First-principles data

YIr2B2C (space group I4/mmm) by PET-OMat-S (machine-learned potential) (remark: without LO-TO splitting) => maximum zone-center phonon frequency (no LO-TO splitting) 1252 cm⁻¹
In7PAs6 (space group R3m) by r2SCAN meta-GGA (remark: without LO-TO splitting) => maximum zone-center phonon frequency (no LO-TO splitting) 316 cm⁻¹